* H3PO4-induced B–O bond rupture in aqueous solution for the borosilicate glass model B(OH)2-OSi(OH)3, with 1 more explicit water and 1 M etchant, adduct-forming associative path: r2SCAN-D4/SMD//B3LYP-D4 (remark: this method missed its lab check; the change with temperature is unreliable) log10 of the pseudo-first-order Eyring rate constant per bond in s⁻¹ at 80 °C and 1 mol/L etchant 5.3, log10 of the pseudo-first-order Eyring rate constant per bond in s⁻¹ at 160 °C and 1 mol/L etchant 4.7
* bare Pt(111), ordered monolayer of the alcohol C4H10O (R-OH → RO* + ½ H2, R = butyl), 3.75 molecules per nm², 1 per cell: BEEF-vdW on rev-vdW-DF2 geometries (remark: not checked against measurements) reaction energy per molecule relative to the uncoated surface and gas-phase molecules (negative = favorable) 0.47 eV, surface work function prior to functionalisation 5.93 eV
* gas-phase formation of SiH2BrN(CH3)2 and H2 from SiH3N(CH3)2 and HBr by protonolysis: transition-state theory with Eckart tunneling on CCSD(T)//ωB97X-D3(BJ) (remark: the same calculation in ωB97M-V missed its lab check on rates; its basis overbinds saddles with such heavy atoms, so the barrier is probably too low) log10 rate constant (cm3 molecule-1 s-1, 100 °C, high-P limit) -29.4, log10 rate constant (cm3 molecule-1 s-1, 200 °C, high-P limit) -26.1, log10 rate constant (cm3 molecule-1 s-1, 300 °C, high-P limit) -23.8, log10 rate constant (cm3 molecule-1 s-1, 400 °C, high-P limit) -22.2
* initially unpassivated rhodium (111) surface with oxygen adsorbed to an areal density of 5.4 atoms/nm², reaction O(g) → O(surface), 0.75 nm² supercell: RPBE//r2SCAN+rVV10 (remark: r2SCAN+rVV10 missed its lab check; r2SCAN+rVV10's magnetism here may be an artefact) coverage-averaged reaction energy, 0 → this coverage -4.48 eV